First-principles data

LaGeSi(1 0 0) slab (I4̄m2), 6.4 Å slab by SevenNet-l3i5 (machine-learned potential) => γ_surf 0.72 J/m²
IrCo₅(0 1 0) slab (Cmmm), 10.5 Å slab by MACE-MPA-0 (machine-learned potential) => γ_surf 2.69 J/m²
NaNCO(112̄0) slab (R3m), 8.6 Å slab by DFT (PBEsol) (remark: doubtful: it includes the strain energy of another functional's geometry) => γ_surf 0.22 J/m²
β-Ag2Te (P21/c), (001) surface, 15.2 Å film by PBE+D4 (remark: doubtful: it includes the strain energy of another functional's geometry) => γ_surf 0.77 J/m²
LaAgOS (P4/nmm), (100) surface, 16.4 Å film by MACE-MPA-0 (machine-learned potential) => γ_surf 0.82 J/m²
wurtzite InN (P63mc), (11-20) surface, 3.6 Å film by PBE+D3(BJ) (remark: doubtful: it includes the strain energy of another functional's geometry) => γ_surf 1.33 J/m²
CuGaS₂(1 0 0) slab (Pmn2₁), 3.8 Å slab by DFT (PBE) => γ_surf 0.23 J/m²
BaSr(0 1 0) slab (Cmmm), 13.4 Å slab by DFT (PBEsol) => γ_surf 0.39 J/m²
FeGa(1 1 0) slab (Pm3̄m), 8.1 Å slab by DFT-LDA (remark: doubtful: it includes the strain energy of another functional's geometry) => γ_surf 2.14 J/m²
HfTi₃N₄(0 1 0) slab (C2/m), 7.6 Å slab by PET-OMAD-S (machine-learned potential) => γ_surf 2.94 J/m²
GaAlN₂(0 1 0) slab (Cm), 7.9 Å slab by PBE+D3 (remark: doubtful: it includes the strain energy of another functional's geometry) => γ_surf 2.30 J/m²
VTiGe₂(1 0 0) slab (Immm), 5.3 Å slab by PET-MAD-S 1.6 (machine-learned potential) => γ_surf 1.66 J/m²